DFT results

Compound, Space group, Case, Method, Remark, Defect formation enthalpy ΔHf [eV]
OsCoAcO6, "P312, no. 149", "neutral interstitial hydrogen, 27-atom supercell, referenced to the pure elements", PBEsol, -, -0.30
Nb2FeS6, -, "neutral sulfur vacancy defect (site 1 of 3) in a sheet, 27-atom supercell, referenced to the pure elements", SevenNet-0 (machine-learned potential), doubtful: it relaxed to a cell whose proportions differ from the given one's by over 8%, 1.60